Calculated properties

When Ba2Si3C (R32) is calculated with DFT (LDA), the computed energy gap is 0.00 eV.
When brizziite (NaSbO3) is calculated with B3LYP, the computed energy gap is 4.91 eV. As measured, it has a band gap of 3.6 eV (ilmenite).
We ran DFT (PBEsol) on PtSi (Pmmn) (remark: doubtful) and found that its density of states within about 0.2 eV of the Fermi energy is 0.125 states/eV per atom.
We ran PBE+D3(BJ) on SnPtS4 (P2/m, no. 10) (-0.5% biaxial strain in the (100) plane) and found that its longest Pt–neighbour distance in the first coordination sphere is 2.404 Å and its perpendicular strain ε⊥ along the (100) normal is 0.764 %.
When KInF4 (I4/mcm) is calculated with DFT (PBE), the ρ is 4.217 g/cm³, the unit-cell edge length a is 5.372 Å and the c lattice constant is 12.55 Å.
We ran MACE-MPA-0 (machine-learned potential) on ordered In0.5Ga0.5AlO3 (R3, no. 146) and found that its bulk modulus K is 195 GPa.
When ordered Hf0.5Zr0.5Se2 (P21/c, no. 14) is calculated with optB88-vdW (remark: doubtful: it includes the strain energy of another functional's geometry), the ΔEf is -1.26 eV per atom.
When CoMoGe2 (P21, no. 4) (-1% uniaxial strain along [010]) is calculated with PET-OMAD-S (machine-learned potential), the V/N is 13.7 Å³ per atom.